{"compound": "trigonal bismuth oxysulfide", "space_group": "P-3m1", "system": "Bi_{i}^{0} defect, supercell of 30 atoms", "method": "revPBE+D3(BJ)", "calculated max. energy gap near EF [eV]": 0.297, "calculated energy gap between occupied and unoccupied states [eV]": 0.000}
{"compound": "fcc cobalt", "system": "(110) surface, film thickness 9.8 Å", "method": "DFT-PBEsol", "electron work function [eV]": 4.49, "experiment": "Co (fcc, Fm-3m): work function 5 eV"}
{"compound": "SnSiGe2", "space_group": "I-42d", "system": "(110) surface, 6.2 Å film, hydrogen-capped", "method": "HSE06@PBE", "E_vac − E_VBM [eV]": 5.02}
{"compound": "tetragonal LaPd2Si2", "space_group": "I4/mmm", "system": "(100) surface, film thickness 4.3 Å", "method": "DFT-PBE", "⟨dNN⟩ [Å]": 2.530, "slab thickness between the outermost nuclei [Å]": 2.338, "closest atom–atom distance [Å]": 2.423}
{"compound": "chalcopyrite AGSe", "space_group": "I-42d", "method": "DFT (LDA)", "remark": "doubtful: it includes the strain energy of another functional's geometry", "heat of formation [eV per atom]": -0.39, "experiment": "formation enthalpy -239.4 kJ/mol (298 K, EMF)"}
{"compound": "MgZn2-type ZrRe2", "system": "V_{Zr}^{0} defect, supercell of 36 atoms", "method": "DFT-PBE", "average outward displacement of the defect's nearest neighbors [Å]": -0.042, "maximum atomic displacement in the host lattice [Å]": 0.179}
{"compound": "monoclinic Hf2Sn6PS15", "space_group": "C2/m", "system": "middle dopant pair", "method": "AM05", "remark": "doubtful: it includes the strain energy of another functional's geometry", "binding energy Eb of the defect pair (negative for attraction) [eV]": -0.070}
{"compound": "K6SO5", "space_group": "P31m", "method": "PBE+D2", "calculated bandgap energy [eV]": 1.76}
{"compound": "cubic La3Pt3Bi4", "space_group": "I-43d", "system": "V_{Pt}^{0} defect, 40-atom simulation cell, with respect to the elemental phases", "method": "PET-OMAD-S (machine-learned potential)", "formation energy E_f [eV]": 1.15}
{"compound": "hexagonal boron nitride", "space_group": "P-6m2", "system": "Ge_{B} defect (site 1 of 2), 1 out of 18", "method": "r2SCAN+rVV10", "cell spin magnetic moment [μB]": 1, "maximum local spin moment [μB]": 0.346}
{"compound": "orthorhombic ordered PtGe0.25Si0.75", "space_group": "Pmc2_1", "system": "V_{Si}^{0} defect (site 2 of 3), 32-atom simulation cell, with respect to the elemental phases", "method": "LAK", "remark": "doubtful: it includes the strain energy of another functional's geometry", "formation energy E_f [eV]": -0.01}
{"compound": "fcc platinum", "system": "Pd_{Pt} defect, 1 out of 27", "method": "r2SCAN+SOC", "density of electronic states g(E) within roughly 0.4 eV on either side of the Fermi level [states/eV per atom]": 1.329}
{"compound": "KLiNb2O6", "space_group": "C2", "method": "DFT-PBEsol", "average ε∞": 4.054, "n_avg (long-wavelength limit, mean over directions)": 2.013}
{"compound": "3C-SiC", "space_group": "F-43m", "method": "DFT-PBEsol", "ΔE_mix vs. Fd-3m C and Fd-3m Si [meV/atom]": -273.5}
{"compound": "orthorhombic SrAg2", "space_group": "Imma", "system": "(110) surface, film thickness 8.0 Å", "method": "DFT-PBEsol", "surface energy γ [J m⁻²]": 0.86}
{"compound": "rhombohedral bismuth(III) telluride", "space_group": "R-3m", "system": "2D sheet, 3 monolayers", "method": "PBE+D3(BJ)", "conduction-band effective mass [m₀]": 0.08}
{"compound": "tetragonal TiTaRu2", "space_group": "P4/mmm", "method": "DFT-PBEsol", "density of electronic states g(E) within roughly 0.2 eV on either side of the Fermi level [states/eV per atom]": 0.773, "mean carrier speed at the Fermi energy [10⁵ m/s]": 3.463, "Hill-averaged shear modulus GH [GPa]": 86.51, "VRH Young's modulus [GPa]": 233.0, "elastic modulus C11 [GPa]": 380.5, "elastic modulus C12 [GPa]": 155.5}
{"compound": "cubic CuAl3", "space_group": "Pm-3m", "system": "(111) surface, film thickness 6.7 Å", "method": "DFT-PBEsol", "⟨dNN⟩ [Å]": 2.685, "slab thickness between the outermost nuclei [Å]": 4.529, "closest atom–atom distance [Å]": 2.641}
{"compound": "NbWSi4", "space_group": "Cmmm", "system": "(100) surface, 6.8 Å film", "method": "DFT-PBEsol", "⟨dNN⟩ [Å]": 2.566, "slab thickness between the outermost nuclei [Å]": 4.699, "closest atom–atom distance [Å]": 2.496}
{"compound": "hexagonal TaV4WC6", "space_group": "P-6", "method": "AM05", "remark": "doubtful: it includes the strain energy of another functional's geometry", "heat of formation [eV per atom]": -0.15}
{"compound": "monoclinic ordered GeS0.25Te0.25Se0.5", "space_group": "Pm", "method": "rVV10", "V/N [A^3/atom]": 25.8}
{"compound": "rhombohedral ordered Cd0.5Zn0.5S0.5Se0.5", "space_group": "R3m", "system": "(11-20) surface, film thickness 6.1 Å", "method": "PBE+D3(BJ)", "CBM depth below vacuum [eV]": 3.97}
{"compound": "hexagonal vanadium disilicide", "system": "(0001) surface, film thickness 10.6 Å", "method": "DFT (r2SCAN)", "density of electronic states g(E) within roughly 0.2 eV on either side of the Fermi level [states/eV per atom]": 0.400, "spin polarization near the Fermi level [%]": -7.70, "maximum local spin moment [μB]": 1.406}
{"compound": "tetragonal Ti4NbRu5", "space_group": "P4/m", "system": "(101) surface, film thickness 5.6 Å", "method": "DFT-PBEsol", "⟨dNN⟩ [Å]": 2.475, "slab thickness between the outermost nuclei [Å]": 4.642, "closest atom–atom distance [Å]": 2.417}